Calculated properties

Q: What does r2SCAN give for Y,Ti-codoped polar orthorhombic (Pca2_1) HfO2 with Y on 12.5% and Ti on 6.25% of the cation sites and compensating vacancies on 3.12% of the O sites (fully relaxed (zero stress), one Hf26Y4Ti2O62 SQS realization, single ferroelectric domain, Voigt axes 1 ∥ long lattice vector and 3 ∥ P counted from fluorite) (remark: not checked against measurements; the polar phase is strongly distorted)?
A: The piezoelectric constant e33 is -0.57 C/m², the piezoelectric constant e31 is -0.78 C/m², the piezoelectric constant e32 is -0.60 C/m², the piezoelectric constant e15 is -0.01 C/m² and the piezoelectric constant e24 is 0.70 C/m².

Q: What does r2SCAN+rVV10 give for rutile TiO2 with 1 Ti replaced by Er and 1 by Ta in a supercell of 8 formula units (lowest in energy of the arrangements tried, relaxed to σij = 0, Cm space group) (remark: not checked against measurements)?
A: The largest displacement of O from its ideal site is 0.23 Å.

Q: What does B2GP-PLYP-D3(BJ)//ωB97X-D3(BJ) give for the gas-phase dissociation AlH2Et → AlH2 + C2H5 (remark: not checked against measurements)?
A: The bond dissociation energy at 0 K is 3.18 eV.

Q: What does r2SCAN+rVV10 give for the etch step (*Si)(*SiH)2SiH + H2(g) → (*SiH)2SiH2 + *SiH (H2 breaking the Si-Si back bond) on H-terminated Si(110) (one H per surface Si atom) (lateral cell size: 1.25 nm²) (remark: its k-points omit Γ, so the gap may be too wide)?
A: The highest occupied level of the slab (before the step, relative to vacuum) is -5.31 eV and the lowest unoccupied level of the slab (before the step, relative to vacuum) is -3.23 eV.

Q: What does DD-r2SCAN give for arsenic on the silicon site next to a hydrogen interstitial in low quartz (silicon(IV) oxide) (total spin moment of 1 μB in the +1 charge state and 0 μB in the 0 charge state, with a metastable structure in the +1 charge state) (remark: it has rearranged away from the named sites; one charge is never the lowest (negative U); such values missed their lab check)?
A: The vertical emission energy if radiative (electron capture at charge +1) is 5.56 eV, the vertical photoionization energy (electron release from charge 0) is 8.96 eV, the vertical emission energy if radiative (hole capture at charge 0) is 1.62 eV and the vertical photoionization energy (hole release from charge +1) is 5.02 eV.

Task: estimate the HSE06 (partly with r2SCAN force constants) + T-matrix and Boltzmann transport result for barium on the aluminum site in α-aluminum(III) oxide (#167) (q = -1, Ba displaced from the lattice site, without electron-phonon scattering, isotropic average) (remark: the same calculation in r2SCAN missed its lab check on dopants that give free carriers; the defect's scattering is probably a little low).
Answer: lattice thermal conductivity at 300 K (1e17 defects/cm³) 37.3 W/(m K), lattice thermal conductivity at 300 K (1e18 defects/cm³) 37.0 W/(m K), lattice thermal conductivity at 300 K (1e19 defects/cm³) 34.7 W/(m K), lattice thermal conductivity at 300 K (1e20 defects/cm³) 24.7 W/(m K) and lattice thermal conductivity at 300 K (1e21 defects/cm³) 10.9 W/(m K)

Q: What does RPBE give for V_O near the interface of orthorhombic Hf0.5Zr0.5O2 with its (100) face on amorphous SiO2 (5.0 Å into the amorphous SiO2 from interface 1, total charge 0, reaction: Si-Si + H2O → Si-OH + H-Si) (remark: one path at one site in one model; may include a change elsewhere in the stack; the products have a lower arrangement; the start differs between HSE06 and r2SCAN; not checked against measurements)?
A: The reaction energy (final less initial state) is -1.04 eV.

Task: estimate the PBEsol ΔSCF on r2SCAN+rVV10 geometries result for a C atom (bonded to O and Ru; one of 2 alike) of intact adsorbed tricarbonyl(1,3-cyclohexadiene)ruthenium on bare TiN(100) surface (surface concentration Γ = 0.86 nm⁻²) (remark: its lab check passed, but had no case like this).
Answer: core-level C 1s binding energy (from the Fermi level, calibrated to one measured line) 286.31 eV

Task: estimate the RPBE ΔSCF on r2SCAN+rVV10 geometries result for a C atom (in C6H15O3Si; bonded to 2 H, O and C; C-O 1.44 Å, C-C 1.51 Å; one of 2 alike) of reacted Si(OEt)4 (split into C6H15O3Si (on W) and C2H5O (on W)) on bare W(110) (coverage 0.88 per nm²) (remark: not checked against measurements; other products may be lower).
Answer: core-level C 1s binding-energy shift (relative to C bonded to 2 H, O and C in gaseous Si(OEt)4, after adding the adsorbate-free surface's work function) -0.95 eV

Task: estimate the DD-r2SCAN result for magnesium on the silicon site in β-trisilicon tetranitride (total magnetic moment 1 μB for q = -1 and 0 μB for q = -2) (remark: from an extrapolated curve; such barriers missed their lab check, and real ones can be far lower).
Answer: classical capture barrier from the configuration-coordinate curves (hole capture at charge -2) 0.44 eV

Task: estimate the r2SCAN with spin–orbit coupling + a Boltzmann size-effect model result for intermetallic Li2AgIn (#216) (orientation-averaged, single crystal, diffuse surface scattering (p = 0)) (remark: not checked against measurements; its bulk resistivity comes from a calculation that missed its lab check).
Answer: square-wire resistivity at 295 K (5 nm wide) 27.0 μΩ cm, square-wire resistivity at 295 K (10 nm wide) 17.4 μΩ cm, square-wire resistivity at 295 K (20 nm wide) 12.5 μΩ cm and square-wire resistivity at 295 K (50 nm wide) 9.69 μΩ cm

Q: What does transition-state theory on PBEsol with r2SCAN+rVV10's prefactor give for a lone C ad-atom on Ru(0001) (remark: the same calculation in r2SCAN+rVV10 missed its lab check on barriers)?
A: The rate per path of hopping in the easiest direction (25 °C) is 0.30 s⁻¹, the rate per path of hopping in the easiest direction (100 °C) is 160 s⁻¹, the rate per path of hopping in the easiest direction (250 °C) is 210000 s⁻¹ and the rate per path of hopping in the easiest direction (400 °C) is 1.1e+07 s⁻¹.

Q: What does r2SCAN-D4/SMD//B3LYP-D4 with no outer waters give for the aqueous conversion of [ZrCl(H2O)7]³⁺ (dodecahedral, singlet) to [ZrCl(H2O)6]³⁺ (capped trigonal prismatic, singlet) (mass-balanced with liquid-phase water) (remark: not checked against measurements)?
A: The standard Gibbs energy change at 25 °C is 14.1 kJ/mol.

Task: estimate the r2SCAN on HSE06 geometries result for silicon on the gallium site next to a fluorine interstitial in indium gallium zinc oxide (#10) (Ga and Zn ordered in rows, charge +1, spin 1/2, about C1 symmetry, nucleus: In with 6 O at 2.15 to 2.25 Å, 4.93 Å from the atom with the most spin) (remark: a lower, rearranged state exists; the isotropic part lacks core polarization).
Answer: isotropic ¹¹⁵In hyperfine coupling a -11.0 MHz and axial ¹¹⁵In hyperfine coupling b (A∥ = a + 2b) -0.24 MHz

Task: estimate the r2SCAN+rVV10 result for the Rh(111)/wz-ZnO(0001)/Rh(111) heterostructure under short-circuit conditions (film: 8 cation layers, single domain, electrodes: FCC Rh strained to film, interfaces: abrupt, layer numbering: ascending in the direction of P) (remark: not checked against measurements).
Answer: out-of-plane polar cation-anion offset in cation plane 7 0.64 Å and out-of-plane polar cation-anion offset in cation plane 8 0.71 Å

Task: estimate the CCSD(T)//PBE0-D3(BJ) result for the gas-phase reaction TaHCl4 → TaCl3 + HCl (remark: not checked against measurements).
Answer: activation enthalpy at 298 K (one step) 236.8 kJ/mol

Task: estimate the PBEsol result for F at the Σ9 (114)[1-10] symmetric tilt grain boundary in bcc Mo (one solute atom per 0.84 nm²) (remark: the same calculation in r2SCAN missed its lab check).
Answer: segregation energy from a substitutional site in bulk Mo (negative if bound) (most stable site) -2.66 eV

Q: What does ωB97M-V//PBE0-D3(BJ) give for gaseous Cr(dmamp)3 (dmamp: 1-dimethylamino-2-methyl-2-propoxo)?
A: The ground-state spin multiplicity is 4.

Q: What does RPBE//r2SCAN+rVV10 give for the reaction Ga(HCOO)2* + HCOOH(g) → Ga(HCOO)3* + H* (on O) at a top Ga atom (originally bonded to 3 O) on bare (010) face of beta-phase Ga2O3 (in-plane supercell area: 1.37 nm2) (remark: not checked against measurements; a state may be metastable; the surface is metastable, as it has a lower form)?
A: The reaction energy of the ligand's uptake is -1.39 eV.

Task: estimate the r2SCAN with HSE06 band edges result for oxygen on the arsenic site in CuAu-ordered GaAlAs2 (#115) (atomically ordered alloy, growth limit most favourable to defect formation, oxygen and arsenic chemical potentials of -5.28 and -0.9 eV, respectively, measured from the elements) (remark: an unsure finite-size correction; not checked against measurements).
Answer: formation energy with Fermi level at valence band top (charge -3) 8.71 eV

Q: What does r2SCAN with half a core hole give for an O atom (neighbours Zn at 1.97 Å (which has 4 O), Zn at 2.00 Å (4 O), Zn at 2.05 Å (4 O), Zn at 2.16 Å (4 O); 1.97 Å from the defect) at an O vacancy (charge +2; the missing O was bonded to 2 In and 2 Zn; nearest metals Zn at 1.8 Å, Zn at 2.4 Å, In at 2.6 Å, Zn at 2.6 Å and In at 2.7 Å) in In-Zn-O in the amorphous phase (In:Zn at. ratio 1:3) (remark: such values missed their lab check; a learned potential made the glass)?
A: The shift of the onset of the O K-edge absorption (relative to the same atom without the defect) is -0.29 eV and the shift of the centroid of the O K-edge absorption (relative to the same atom without the defect) is -0.27 eV.

Q: What does r2SCAN+rVV10 give for the reaction O-H* + MoCl5 → O-MoCl4* + HCl at a full inhibitor layer of butanethiol (bound by BuSH + OH* → C4H9S* + H2O; 3.0 per nm²), less one molecule per cell, on hydroxylated monoclinic ZrO2(-111), with 4.5 bridging OH per nm² (1.33 nm² cell) (remark: not checked against measurements)?
A: The reaction energy (from the separated reactants to the separated products) is -1.01 eV.

Q: What does HSE06 give for a Ga dangling bond (backed by three N) with added H near the interface of Al2O3 on Al0.25Ga0.75N(0001) (at a depth of 0.8 Å in Al0.25Ga0.75N, measured from interface 1 between its Ga face (0001) and Al2O3) (remark: one site in one model; the passivant doesn't stay bonded at the defect; the defect moves or rebonds away from this site; this method missed its lab check)?
A: The isotropic Ga-69 hyperfine coupling of the atom with the most spin (charge state +1) is 1566.3 MHz.

Task: estimate the r2SCAN+rVV10 result for initially bare Si0.5Ge0.5(100), with buckled dimers (p(2×2)), after adsorbing 1.6 F per nm² (in-plane supercell area: 1.23 nm2) (remark: from a provisional projection; one random arrangement of the alloy).
Answer: mean ICOHP of the intact back bonds to Ge, Si before the modification (surface Si bonded to 1 F of the added atoms) -5.54 eV and mean ICOHP of the intact back bonds to Ge, Si after the modification (surface Si bonded to 1 F of the added atoms) -5.23 eV